Computed values

| crystal | space group | case | method | remark | wave number within the harmonic approximation [1/cm] |
|---|---|---|---|---|---|
| 2H-MoS2 | P63/mmc | O on S's site next to Se on S's site, 2H polytype, at the measured lattice, charge 0, C1 symmetry, local vibrational mode: the 2nd highest of 4 | GGA-PBEsol | may lie within the host's longitudinal optical band | 489 |